Calculated properties

Q: What does r²SCAN, for the best-conducting or the mean polarisation give for ZrCoAs [R3m] (wavelength: 633, thickness: 10)?
A: The interband onset energy (interband ε₂ = 1, best-conducting or average polarisation) is 0.37 eV.